compound; case; functional; remark; result
loss of one N atom from adsorbed CCN to the surface, forming C2* and N*, on Si-terminated CoSi2(111); -; harmonic transition-state theory on r²SCAN+rVV10//rev-vdW-DF2; "the same calculation in rev-vdW-DF2 missed its lab check on barriers; the surface itself rearranges"; "log10 of the forward rate constant in s⁻¹ (200 °C) 1.0; log10 of the forward rate constant in s⁻¹ (300 °C) 3.0; log10 of the forward rate constant in s⁻¹ (400 °C) 4.4; log10 of the backward rate constant in s⁻¹ (300 °C, per site at unit coverages) 8.3"
reaction Ru(dmbd)(CO)3* → Ru(dmbd)(CO)2* + CO* on Ru(10-11); dmbd: 2,3-dimethylbutadiene; harmonic transition-state theory on RPBE//rev-vdW-DF2; it probably has a faster way to split; "log10 of the forward rate constant in s⁻¹ (200 °C) 13.0; log10 of the forward rate constant in s⁻¹ (300 °C) 13.1; log10 of the forward rate constant in s⁻¹ (400 °C) 13.1; log10 of the backward rate constant in s⁻¹ (300 °C, per site at unit coverages) 5.2; log10 of the reaction probability per collision from the gas (300 °C) 0.0"